Calculated properties

At the HISS level, a regular As-As bond near the interface of Al2O3 on As-terminated In0.5Ga0.5As(001) (1.2 Å into the In0.5Ga0.5As from interface 1, the upper As-terminated (001) face of In0.5Ga0.5As against Al2O3, total charge 0, reaction: among the atoms of As-As + NH3, a step that breaks As-Al, O-Al and N-H and forms As-H) (remark: one path at one site in one model; the reactants have a lower arrangement; not checked against measurements) shows an E_IS relative to neutral site + NH3(g) of -0.22 eV. According to HSE06 hybrid DFT, a regular Si-O bond in the near-interface region of SiO2 on the polar surfaces of the 4H polytype of SiC (model 3) (0.2 Å into the amorphous SiO2 from interface 1, the Si face, (0001), of 4H-SiC against SiO2, total charge 0, reaction: Si-O + NH3 → Si-NH2 + H-O) (remark: one path at one site in one model; the bonds that change differ from those named; not checked against measurements) has an E_IS relative to neutral site + NH3(g) of -0.29 eV, a relative energy of the transition state (zero: separated neutral site and NH3 gas molecule) of 1.79 eV and a final-state energy on the reaction path, measured from the unreacted neutral site and isolated NH3 of 0.72 eV.